Task: estimate the r2SCAN molecular dynamics result for one impact of a neutral 25 eV Ar atom on β-Si3N4(0001) with 6.0 Si-H and 6.0 NH per nm² (incident along the normal, aimed at a point 0.1 Å from the highest Si atom, on a line that passes 0.90 Å from H 1.0 Å above the top and 0.10 Å from Si 0.1 Å below the top, slab at 0 K, depths below the host's highest atom, negative above it) (remark: one trajectory, not a mean).
Answer: depth of the incident particle at 1.2 fs -3.83 Å, depth of the incident particle at 7.1 fs -3.18 Å, depth of the incident particle at 13 fs -2.54 Å, depth of the incident particle at 18.9 fs -1.93 Å, depth of the incident particle at 26.3 fs -1.27 Å and depth of the incident particle at 28.4 fs -1.15 Å

Task: estimate the r2SCAN molecular dynamics result for one impact of a neutral 50 eV Ar atom on bare monoclinic HfO2(-111) (incident at 30° from the normal, on a line that passes 1.97 Å from O 1.0 Å below the top and 0.48 Å from Hf 1.5 Å below the top, slab at 0 K, depths below the host's highest atom, negative above it) (remark: one trajectory, not a mean).
Answer: depth of the incident particle at 0.8 fs -3.20 Å, depth of the incident particle at 5 fs -2.64 Å, depth of the incident particle at 9.2 fs -2.08 Å, depth of the incident particle at 13.4 fs -1.51 Å, depth of the incident particle at 17.6 fs -0.96 Å and depth of the incident particle at 21.9 fs -0.40 Å

Q: What does r2SCAN molecular dynamics give for one impact of a neutral 25 eV Ar atom on bare α-quartz SiO2(0001), closed by siloxane bridges (incident along the normal, on a line that passes 1.66 Å from O at the top and 1.59 Å from O 0.2 Å below the top, slab at 0 K, depths below the host's highest atom, negative above it) (remark: one trajectory, not a mean)?
A: The depth of the incident particle at 35.6 fs is 0.32 Å, the depth of the incident particle at 44.5 fs is 0.93 Å, the depth of the incident particle at 91 fs is 3.18 Å, the depth of the incident particle at 222.3 fs is 4.34 Å, the depth of the incident particle at 348.3 fs is 4.18 Å and the depth of the incident particle at 516.3 fs is 3.93 Å.

Task: estimate the r2SCAN molecular dynamics result for one impact of a neutral 50 eV Ar atom on dimerized Si(100) (2×1) with a single F chemisorbed on every dimer atom (off-normal angle 75°, line of incidence missing F at 1.5 Å above the top by 1.24 Å and F at 1.5 Å above the top by 0.74 Å, substrate at 0 K, z measured downward from the highest host atom, z < 0 above) (remark: one trajectory, not a mean).
Answer: depth of the incident particle at 26 fs -3.31 Å, depth of the incident particle at 30.2 fs -3.17 Å, depth of the incident particle at 35.5 fs -3.04 Å, depth of the incident particle at 43.7 fs -3.05 Å, depth of the incident particle at 61.8 fs -3.33 Å and depth of the incident particle at 80.1 fs -3.83 Å

Q: What does r2SCAN molecular dynamics give for one impact of a neutral 25 eV Ar atom on AlN(0001) with a 75:25 NH<sub>2</sub>/NH<sub>3</sub> termination of the top Al atoms (incident along the normal, on a line that passes 0.88 Å from H 0.5 Å above the top and 0.77 Å from H 0.3 Å above the top, slab temperature 0 K, depth below the host's uppermost atom (above it counts as negative)) (remark: one trajectory, not a mean)?
A: The depth of the incident particle at 110.2 fs is -1.51 Å, the depth of the incident particle at 138.3 fs is -2.13 Å, the depth of the incident particle at 159.3 fs is -2.73 Å, the depth of the incident particle at 177.6 fs is -3.34 Å and the depth of the incident particle at 195.2 fs is -3.95 Å.

Q: What does r2SCAN molecular dynamics give for one impact of a neutral 50 eV Ar atom on single-layer WSe<sub>2</sub> nanosheet (at normal incidence, aiming point 0.1 Å from the center of the largest gap between surface atoms, line of incidence 1.81 and 1.94 Å from two surface Se atoms, substrate at 0 K, depths relative to the highest substrate atom, positive into the substrate) (remark: one trajectory, not a mean)?
A: The depth of the incident particle at 0.8 fs is -3.42 Å, the depth of the incident particle at 5 fs is -2.77 Å, the depth of the incident particle at 9.2 fs is -2.12 Å, the depth of the incident particle at 13.5 fs is -1.47 Å, the depth of the incident particle at 18 fs is -0.83 Å and the depth of the incident particle at 19.9 fs is -0.57 Å.

Q: What does r2SCAN molecular dynamics give for one impact of a neutral 25 eV Ar atom on pristine ruthenium (0001) surface (θ = 0° from the surface normal, impact parameters b<sub>1</sub> = 1.49 Å and b<sub>2</sub> = 1.54 Å (both top-layer Ru), T<sub>slab</sub> = 0 K, depth = 0 at the topmost host atom, negative above) (remark: one trajectory, not a mean)?
A: The depth of the incident particle at 1.2 fs is -3.82 Å, the depth of the incident particle at 7.1 fs is -3.17 Å, the depth of the incident particle at 13 fs is -2.52 Å, the depth of the incident particle at 19 fs is -1.87 Å, the depth of the incident particle at 25.4 fs is -1.23 Å and the depth of the incident particle at 31.9 fs is -0.74 Å.

Q: What does r2SCAN molecular dynamics give for one impact of a neutral 35 eV Ar atom on bare MgO(100) slab (incident along the normal, aimed at a point 0.1 Å from the middle of the widest gap between the top atoms, on a line that passes 1.40 Å from O at the top and 1.45 Å from Mg at the top, slab at 0 K, depths below the host's highest atom, negative above it) (remark: one trajectory, not a mean)?
A: The depth of the incident particle at 30.1 fs is -0.44 Å, the depth of the incident particle at 44.3 fs is 0.21 Å, the depth of the incident particle at 125 fs is 0.08 Å, the depth of the incident particle at 152.3 fs is -1.11 Å, the depth of the incident particle at 186 fs is -2.98 Å and the depth of the incident particle at 207.9 fs is -4.23 Å.

Q: What does r2SCAN molecular dynamics give for one impact of a neutral 25 eV Ar atom on clean α-Al<sub>2</sub>O<sub>3</sub>(0001) surface (incident along the normal, aimed at a point 0.1 Å from the highest Al atom, on a line that passes 0.10 Å from Al at the top and 1.61 Å from O 0.1 Å below the top, slab at 0 K, depths below the host's highest atom, negative above it) (remark: one trajectory, not a mean)?
A: The depth of the incident particle at 87.6 fs is -2.20 Å, the depth of the incident particle at 108.6 fs is -2.82 Å, the depth of the incident particle at 129.6 fs is -3.45 Å, the depth of the incident particle at 150.6 fs is -4.07 Å and the depth of the incident particle at 171.6 fs is -4.69 Å.

Q: What does r2SCAN molecular dynamics give for one impact of a neutral 25 eV Ar atom on bare anatase TiO2(101) (incident along the normal, aimed at a point 0.1 Å from the highest Ti atom, on a line that passes 1.58 Å from O at the top and 0.10 Å from Ti 0.9 Å below the top, slab at 0 K, depths below the host's highest atom, negative above it) (remark: one trajectory, not a mean)?
A: The depth of the incident particle at 1.2 fs is -3.37 Å, the depth of the incident particle at 7.1 fs is -2.72 Å, the depth of the incident particle at 13 fs is -2.07 Å, the depth of the incident particle at 18.9 fs is -1.43 Å, the depth of the incident particle at 26.3 fs is -0.72 Å and the depth of the incident particle at 29 fs is -0.56 Å.

Q: What does r2SCAN molecular dynamics give for one impact of a neutral 25 eV Kr atom on pristine molybdenum (110) surface (normal incidence, aimed 0.1 Å from the topmost Mo atom, impact parameters 0.10 Å to top-layer Mo and 1.47 Å to Mo lying 2.1 Å below the top, slab temperature 0 K, depth measured from the topmost host atom (negative above it)) (remark: one trajectory, not a mean)?
A: The depth of the incident particle at 1.3 fs is -4.30 Å, the depth of the incident particle at 9.8 fs is -3.65 Å, the depth of the incident particle at 18.4 fs is -3.00 Å, the depth of the incident particle at 27 fs is -2.35 Å, the depth of the incident particle at 36.4 fs is -1.72 Å and the depth of the incident particle at 41 fs is -1.52 Å.